With DD-PBE0 on HSE06 geometries, we obtain for a defect pair of Cl incorporated on the C sublattice and an interstitial H atom in 4H-CSi (4H polytype, charge -1, spin 1/2, on the hexagonal site of C, about C1 symmetry, nucleus: C with 4 Si at 1.88 to 1.91 Å, 4.4 Å from the atom with the most spin) an isotropic ¹³C hyperfine coupling constant of 22.7 MHz, a dipolar ¹³C hyperfine coupling constant T (A∥ = a_iso + 2T) of 1.75 MHz and a net unpaired spin inside the atomic Voronoi polyhedron of 0.017 electrons.